Calculated properties

| formula | symmetry | method | result |
|---|---|---|---|
| TiCaO3 | Imma | r2SCAN shifted to the HSE06 gap | optical absorption edge at 1 μm⁻¹ (direct transitions only) 4.03 eV; calculated optical absorption onset relative to Eg 0.28 eV; optical absorption edge at 10 μm⁻¹ (direct transitions only) 4.23 eV; direct absorption coefficient at 589 nm 0.00 per μm; ideal solar conversion efficiency of a 0.5 micron thick PV cell without phonon-assisted absorption 0.0 % |
| Ga2Rh4ScY | P4/mmm | r2SCAN meta-GGA | intensity reflection coefficient at 450 nm 46 %; intensity reflection coefficient at 550 nm 39 %; intensity reflection coefficient at 633 nm 58 %; intensity reflection coefficient at 650 nm 59 % |